Compound  System  Method  Remark  Result
pristine (0001) surface of hexagonal La2O3  ordered monolayer of the carboxylic acid C13H26O2 (R-COOH → RCOO* + H*, R = dodecyl, H* on a surface anion), 4.99 molecules/nm², 2 per cell  rev-vdW-DF2  includes a rearrangement of the surface  number of gauche bonds in the tails 0 per cell; mean number of bonds to the surface 4 per molecule; mean bond length from the molecule's O to the surface's La 2.73 Å
cubic In2O3  V_In–V_O, on In bonded to 6 O at 2.19 Å on average, magnetization 1 μB per cell at charge +2 and 0 μB per cell at charge +1  HISS + one-dimensional multiphonon theory with HSE06 coupling  one charge is never the lowest (negative U); other routes probably dominate; such values missed their lab check badly, and real capture can be far faster  direct multiphonon capture cross-section at 300 K (electron capture at charge +2) 5.8e-17 cm²